Simulation summary

r²SCAN predicts that NiBN (P-3m1) has a crystal density of 5.30 g/cm³, an energy above the convex hull of competing phases of 194 meV per atom, a cohesion energy of 5.94 eV per atom and a density of states at the Fermi energy of 0.35 per eV per atom.
r²SCAN predicts that orthorhombic F3OTa (Immm) has a crystal density of 6.47 g/cm³ and a cohesion energy of 6.00 eV per atom.
r2SCAN+rVV10 gives cubic Cs2I6Pt (Fm-3m) a crystal density of 5.58 g/cm³, an energy above the convex hull of competing phases of -77 meV per atom and a cohesion energy of 2.79 eV per atom.
GGA-PBE predicts that trigonal Ga3NiRh (P3m1) has a crystal density of 8.14 g/cm³, an energy above the convex hull of competing phases of 40 meV per atom, a cohesion energy of 4.13 eV per atom and a density of states at the Fermi energy of 0.40 per eV per atom.
r2SCAN+D4 gives α-GeSe (Pnma) a crystal density of 5.22 g/cm³ and an energy above the convex hull of competing phases of 18 meV per atom. As measured, it has a density of 5.6 g/cm³ (orthorhombic, 298 K).
r²SCAN predicts that tetragonal AgFSSr (P4/nmm) has a crystal density of 5.43 g/cm³, an energy above the convex hull of competing phases of -17 meV per atom and a cohesion energy of 4.38 eV per atom.
r²SCAN predicts that Mg2Ag (I4/mmm) has a crystal density of 4.48 g/cm³, a cohesion energy of 2.25 eV per atom and a density of states at the Fermi energy of 0.25 per eV per atom.
r²SCAN gives PdO2 (Pnnm) a crystal density of 7.33 g/cm³ and a cohesion energy of 3.71 eV per atom. As measured, PdO2 (rutile, P42/mnm) has a density of 7.44 g/cm³ (powder, pycnometric).